First-principles data

DFT (PBEsol) predicts that Ba4N2HBr [R-3m] has a Debye temperature Θ_D from the average sound velocity of 215.9 K.
DFT (PBEsol) predicts that Cl₆LiSrTl [P312, No. 149] has a Debye temperature Θ_D from the average sound velocity of 123.1 K.